Simulation summary

Calculations on Au4I3Cl (Cmm2) with r2SCAN+rVV10 yield a lowest zone-center optical phonon frequency of 19 cm⁻¹ and a highest phonon frequency at Γ with the non-analytical term correction of 301 cm⁻¹.

Calculations on MnB2O4 (I-4) with r2SCAN+U yield a lowest zone-center optical phonon frequency of 176 cm⁻¹ and a maximum zone-center phonon frequency without the nonanalytic correction of 984 cm⁻¹.